DFT results

Calculations on the Mössbauer signal from 193Ir nuclei in Mg8Ir2Sn (No. 71) with DFT-r2SCAN yield an isomer shift against Ir metal (Ir) of 0.59 mm/s.
Calculations on CoRh5 (P-3m1) with DFT-r2SCAN yield a log moment slope with log volume of 1.54 and a hydrostatic bulk modulus of 260 GPa.
With DFT-r2SCAN, we obtain for CeTa4O12 (No. 139) a r2SCAN gap without the coupling of 1.41 eV.
Calculations on Ca2FeN2 (Pnma) with DFT-r2SCAN yield a hole mass (along a) of 0.58 m_e and a hole mass (along c) of 4.3 m_e.
With DFT-r2SCAN, we obtain for Hf6GeSb2 (No. 189) a width of hyperbolic range of 0.00 eV and a mean interband ε2 from 800 to 2500 nm of 33.
Calculations on RbK5I6 (No. 12) with r2SCAN+rVV10 yield a distance to the next valence band of 0.00 eV.
Calculations on LiPbCeBr6 (No. 163) with r2SCAN+U yield a mean Bader charge (Li) of 0.92 e, a mean Bader charge (Pb) of 1.26 e, a mean Bader charge (Ce) of 2.00 e and a mean Bader charge (Br) of -0.70 e.
Calculations on Cu6InO8 (No. 225) with DFT-r2SCAN yield an elastic constant (C11) of 201 GPa, an elastic constant (C12) of 125 GPa and an elastic constant (C44) of 43.5 GPa.
With DFT-r2SCAN, we obtain for Ca2InN (Cmcm) an electrons per atom (filled shells, In 5s) of 1.3, a band centre from the Fermi level (filled shells, In 5s) of -5.17 eV, an electrons per atom (filled shells, In 5p) of 2.4, a band centre from the Fermi level (filled shells, In 5p) of -1.77 eV, an electrons per atom (filled shells, N 2p) of 4.9 and a band centre from the Fermi level (filled shells, N 2p) of -1.30 eV.
With r2SCAN+rVV10, we obtain for Ag6TcCl12 (No. 148) a states at the Fermi level of 0.27 per eV per atom.
With DFT-r2SCAN, we obtain for Zr2GaP (Cmcm) an electrons per atom (filled shells, Zr 4d) of 3.1, a band centre from the Fermi level (filled shells, Zr 4d) of -2.67 eV, an electrons per atom (filled shells, Ga 4s) of 1.1, a band centre from the Fermi level (filled shells, Ga 4s) of -6.83 eV, an electrons per atom (filled shells, Ga 4p) of 2.4 and a band centre from the Fermi level (filled shells, Ga 4p) of -2.63 eV.
With GW (G₀W₀@HSE06), we obtain for SrZnSbF (P4/nmm) a quasiparticle weight at valence top of 0.79 and a quasiparticle weight at conduction bottom of 0.80.
Calculations on WRh6Sb (No. 123) with DFT-r2SCAN yield a states at Fermi level with spin-orbit coupling of 0.45 per eV per atom.
Calculations on SrMgF4 (No. 36) with DFT-HSE06 yield a computed least direct gap of 9.15 eV and a computed band gap with spin-orbit coupling of 9.12 eV.
Calculations on SrCu3Zn2 (No. 63) with DFT-r2SCAN yield an absorption of a small sphere in water (400 to 700 nm) of 25 μm²/μm³ and an absorption of a small sphere in water (700 to 1350 nm) of 3.3 μm²/μm³.
With DFT-r2SCAN, we obtain for RbSr2OsO5 (No. 71) a distance to the next valence band of its spin of 0.03 eV.
Calculations on GaHCl2 (No. 15) with r2SCAN+rVV10 yield an energy of formation of -0.92 eV per atom.
Calculations on Ca3LaTe4 (No. 65) with r2SCAN+rVV10 yield a colour CIELAB (L*) of 49, a colour CIELAB (a*) of -1, a colour CIELAB (b*) of -11 and a colour CIELAB (C*) of 11.
With DFT-r2SCAN, we obtain for Sr2AgGa (No. 11) a colour CIELAB (L*) of 76, a colour CIELAB (a*) of 5, a colour CIELAB (b*) of 11 and a colour CIELAB (C*) of 12.
With DFT-r2SCAN, we obtain for CaMo2B6 (No. 71) a permittivity at 633 nm (ε1) of -1.5 and a permittivity at 633 nm (ε2) of 15.
With r2SCAN+rVV10, we obtain for ordered VTe0.5Se1.5 (No. 6) an elastic constant (C11) of 105 GPa, an elastic constant (C12) of 31.6 GPa, an elastic constant (C13) of 22.4 GPa, an elastic constant (C22) of 121 GPa, an elastic constant (C23) of 22.9 GPa and an elastic constant (C33) of 38.6 GPa.
Calculations on Li4NpO5 (No. 87) with DFT-r2SCAN yield an electron density of states mass of 18 m_e, an effective density of conduction states at 300 K of 1.9e+21 per cm³, a distance to the next conduction band of its spin of 0.00 eV, a hole density of states mass of 43 m_e, an effective density of valence states at 300 K of 7.1e+21 per cm³ and a distance to the next valence band of its spin of 0.00 eV.
With DFT-r2SCAN, we obtain for LaRhPdGa2 (No. 129) an interband ε2 (3 eV) of 11 and an interband ε2 (5 eV) of 6.1.
Calculations on Y3Au4Al4 (No. 71) with DFT-r2SCAN yield a resistivity times mean free path along worst axis of 29.0 ×10⁻¹⁶ Ω m².